1. Si on Hf's site near the interface of monoclinic HfO2(001) on amorphous SiO2, 5.8 Å into the monoclinic HfO2 from interface 1, at a site bonded to 7 O: TASK (remark: one site in one model; shallow levels aren't counted; includes a wider rearrangement of the stack) stable charge q for E_F at the VBM of monoclinic HfO2 2 e, thermodynamically stable charge q with E_F at E_C of monoclinic HfO2 -2 e